First-principles data

Task: estimate the r2SCAN molecular dynamics result for the recoil ejection of Ti from the surface of TiN(100) with 2 O substituted for each N at 5.6 per nm², from the bare surface (kick along the outward normal to the Ti atom, which has 1 Ti-N and 4 Ti-O bonds to the surface and is outermost, 0.71 nm² cell at 0 K) (remark: not checked against measurements; the free atom's calculated spin isn't the real one's).
Answer: recoil energy threshold 14.4 eV and threshold recoil energy normalized to the frozen-atom removal energy 0.94

Task: estimate the r2SCAN molecular dynamics result for the recoil ejection of N from the surface of (110)-oriented copper with 11.2 × 10¹⁴ nitrogen atoms/cm² added to its bare surface (0.72 nm² slab at 0 K, outermost N launched along the outward normal, 4 bonds to substrate Cu) (remark: this method missed its lab check on differences between elements' cohesive energies).
Answer: recoil energy threshold 6.01 eV and threshold recoil energy normalized to the frozen-atom removal energy 1.09

Q: What does r2SCAN molecular dynamics give for the recoil ejection of Br from the surface of amorphous InGaZnO4 slab, bare before 1.7 HBr per nm² were added (Br atom 0.52 Å below the topmost atom, with 1 Br-Ga bond to the surface, recoil along the outward surface normal, 1.16 nm² cell, 0 K) (remark: not checked against measurements; a learned potential made the glass)?
A: The recoil energy threshold is 4.86 eV and the threshold recoil energy normalized to the frozen-atom removal energy is 1.23.

Q: What does r2SCAN molecular dynamics give for the recoil ejection of MoCl from the surface of monolayer MoS2 containing Cl_S substitutional defects at 8.6 nm⁻² (kick away from the surface along its normal, on MoCl as a whole incl. bridging ligands, 3 Mo-S, 2 Mo-Cl and 2 Cl-Mo anchoring bonds, Mo 1.97 Å below the topmost atom, 1.40 nm² cell, 0 K) (remark: not checked against measurements; it probably has to squeeze past another atom; the threshold for a recoil of one of its atoms alone could be quite different)?
A: The threshold recoil energy at which the Mo leaves as MoCl2 is 12.5 eV.

Q: What does r2SCAN molecular dynamics give for the recoil ejection of H from the surface of clean Ge(100)-p(2×2) buckled-dimer surface after addition of 1.6 HF per nm² (H atom 0.15 Å below the topmost atom, with 1 H-Ge bond to the surface, recoil along the outward surface normal, 1.28 nm² cell, 0 K) (remark: this method missed its lab check on differences between elements' cohesive energies)?
A: The recoil energy threshold is 3.20 eV and the threshold recoil energy normalized to the frozen-atom removal energy is 1.02.

Q: What does r2SCAN molecular dynamics give for the recoil ejection of Mg from the surface of clean MgO(100) (PKA: Mg, 5 Mg-O bonds to the surface, depth 0.04 Å below the highest atom, polar angle 50° from the outward normal, random unblocked azimuth, 1.41 nm² cell, 0 K) (remark: not checked against measurements; it probably has to squeeze past another atom)?
A: The recoil energy threshold is 17.7 eV and the threshold recoil energy normalized to the frozen-atom removal energy is 1.59.

Task: estimate the r2SCAN molecular dynamics result for the recoil ejection of SiO from the surface of Si0.5Ge0.5(100)-(2×1), with one H on each dimer atom, then modified (added O: 19.6 per nm²) (kick along the outward normal to the group SiO as a whole with ligands that it shared with its neighbours, which has 2 Si-O, 1 Si-Ge and 1 O-Si bonds to the surface and whose Si lies 4.75 Å below the highest atom, 1.22 nm² cell at 0 K) (remark: not checked against measurements; may be off, as the trajectory didn't conserve energy well; it passes close to another atom; the threshold for a recoil of one of its atoms alone could be quite different).
Answer: recoil energy threshold 15.9 eV and threshold recoil energy normalized to the frozen-atom removal energy 1.32

Q: What does r2SCAN molecular dynamics give for the recoil ejection of AlCl from the surface of Cl-modified α-Al2O3(0001) (O → 2 Cl, 5.1 nm⁻², from the bare surface) (kick along the outward normal to the group fragment of 1 Al and 1 Cl as a whole with ligands that it shared with its neighbours, which has 2 Al-O, 2 Al-Cl and 1 Cl-Al bonds to the surface and whose Al lies 4.32 Å below the highest atom, 1.37 nm² cell at 0 K) (remark: not checked against measurements; may be off, as the trajectory didn't conserve energy well; it passes close to another atom; the threshold for a recoil of one of its atoms alone could be quite different)?
A: The threshold recoil energy at which the Al leaves as AlCl3 is 9.71 eV.

Task: estimate the r2SCAN molecular dynamics result for the recoil ejection of N from the surface of GaN(0001), with three Cl for every four top Ga atoms (kick along the outward normal to the N atom, which has 4 N-Ga bonds to the surface and lies 2.76 Å below the highest atom, 1.05 nm² cell at 0 K) (remark: not checked against measurements; it probably has to squeeze past another atom).
Answer: recoil energy threshold 12.1 eV and threshold recoil energy normalized to the frozen-atom removal energy 1.40

Q: What does r2SCAN molecular dynamics give for the recoil ejection of HfF from the surface of reconstructed, initially unterminated m-HfO2(001) with 2 F substituting for each O (0.9 per nm²) (outward-normal kick to the whole HfF group incl. shared ligands, 5 Hf-O and 1 F-Hf bonds to the surface, Hf 1.20 Å below the highest atom, 1.06 nm² cell, 0 K) (remark: not checked against measurements; may be off, as the trajectory didn't conserve energy well; a weaker kick sends it skimming sideways, and might free it in the end; the threshold for a recoil of one of its atoms alone could be quite different)?
A: The threshold recoil energy at which the Hf leaves as HfFO2 is 18.6 eV.

Task: estimate the r2SCAN molecular dynamics result for the recoil ejection of ZrBr2 from the surface of originally bare monoclinic ZrO2(-111) on which O has been replaced by 2 Br at 5.3 per nm² (collective outward-normal kick to ZrBr2, 2 Zr-O and 2 Zr-Br surface bonds, Zr 1.93 Å below the highest atom, 1.33 nm² cell, 0 K) (remark: not checked against measurements; it probably comes clear as an ion, and the cost of making it neutral is counted; may be off, as the trajectory didn't conserve energy well; the threshold for a recoil of one of its atoms alone could be quite different).
Answer: threshold recoil energy (at which the Zr leaves as fragment of 1 Zr, 3 Br and 1 O) 11.8 eV

Q: What does r2SCAN molecular dynamics give for the recoil ejection of Ni from the surface of clean NiAl(110) (kick along the outward normal to Ni, 4 Ni-Ni and 6 Ni-Al bonds to the surface, 0.17 Å below the highest atom, 0.92 nm² cell at 0 K) (remark: not checked against measurements)?
A: The recoil energy threshold is 6.06 eV and the threshold recoil energy normalized to the frozen-atom removal energy is 1.02.